DFT results

Within rev-vdW-DF2, the dissociation of adsorbed CCCHO into adsorbed CCCO and H on Rh(211) (remark: not checked against measurements) is found to have an energy of reaction with all species adsorbed separately of -0.41 eV.